Computed values

At the WC level, BaZn3In in I4mm shows a computed band gap of 0.0 eV.
At the GFN1-xTB (tight binding) level, Mo3S3Se2Te in P3m1 (uniaxial [1-100] strain of +1.6%) (remark: doubtful: it relaxed to a cell whose proportions differ from the given one's by over 8%) shows a computed band gap of 0.1 eV.